Calculated properties

compound	space group	functional	result
PbHf2O5	Amm2	DFT-r2SCAN	atomic volume 14.1 A^3/atom
cubic perovskite BaNbO3	Pm-3m	DFT-r2SCAN	electron–phonon coupling constant times mean square phonon energy in r2SCAN 474 meV²; logarithmic moment ω_log of the Eliashberg spectral function at the r2SCAN level 38.1 meV
Pd5In4Ga	P4/mmm	DFT-r2SCAN	density ρ 10.45 g/cm^3; energy relative to the most stable decomposition products 31 meV per atom; cohesive energy per atom 3.85 eV atom⁻¹; density of states at the Fermi level 0.33 per eV per atom
TlIrBr6	R-3	DFT-HSE06	theoretical electronic band gap 0.48 eV